At the PET-OMat-S (machine-learned potential) level, AgCu2Pt in I-4m2 shows a stiffness matrix element C44 of 51.65 GPa and a Poisson's ratio from the Hill-averaged bulk and shear moduli of 0.396.